First-principles data

reaction Rh(EtCp)(chd)* + H* → Rh(chd)* + EtCpH* on Rh(211) precovered with 11.2 H per nm², 1.78 nm² cell, EtCpH: 1-ethylcyclopentadiene, chd: 1,3-cyclohexadiene by rev-vdW-DF2 (remark: an earlier saddle may be higher) -> transition-state Rh–C bond length for the bond being broken 2.88 angstrom, transition-state C–H distance for the bond being formed 1.44 angstrom, TS imaginary mode frequency with a frozen slab (absolute value) 862 cm⁻¹, Bader charge on the adsorbate in the transition state (net) 0.11 e, E_ZPE(TS) − E_ZPE(IS) -0.05 eV